First-principles data

When Cs2Sn2S3 [I2_13] is calculated with r2SCAN+rVV10, the mean electron effective mass is 0.67 electron masses. When LaSbO4 [Cmc2_1] is calculated with r2SCAN meta-GGA, the mean electron effective mass is 0.61 electron masses. When Sb2S2BrCl [Pmc2_1] is calculated with r2SCAN meta-GGA, the mean electron effective mass is 0.57 electron masses. We ran r2SCAN meta-GGA on BaSrBiTaO6 [R3] and found that its mean electron effective mass is 0.77 electron masses. We ran r2SCAN meta-GGA on TlBiTe2 [R-3m] and found that its mean electron effective mass is 0.16 electron masses. We ran r2SCAN meta-GGA on BN [P-6m2] and found that its mean electron effective mass is 0.64 electron masses. We ran r2SCAN+rVV10 on Cs2LuAuI6 [Fm-3m] and found that its mean electron effective mass is 0.21 electron masses. When Cs2PdI4Br2 [Imm2] is calculated with r2SCAN+rVV10, the mean electron effective mass is 0.19 electron masses. As measured, ZnSe (F-43m) has an electron mass of 0.16 m_e (zone-centre band edge, estimated for 0 K). When cubic ZnSe is calculated with r2SCAN meta-GGA, the mean electron effective mass is 0.13 electron masses. We ran r2SCAN+rVV10 on TlVO3 [R-3] and found that its mean electron effective mass is 2.05 electron masses. We ran r2SCAN meta-GGA on K3VO4 [I-42m] and found that its mean electron effective mass is 2.76 electron masses. When Bi3O2SCl3 [P4mm] is calculated with r2SCAN+rVV10, the mean electron effective mass is 0.29 electron masses. We ran r2SCAN+D4 on Ge3Te2Se [P3m1] and found that its mean electron effective mass is 0.21 electron masses. We ran r2SCAN meta-GGA on K2PdBr6 [Fm-3m] and found that its mean electron effective mass is 0.42 electron masses. We ran r2SCAN meta-GGA on InTeCl [Pnma] and found that its mean electron effective mass is 0.26 electron masses. We ran r2SCAN+rVV10 on MgHfN2 [I4_1/amd] and found that its mean electron effective mass is 0.28 electron masses.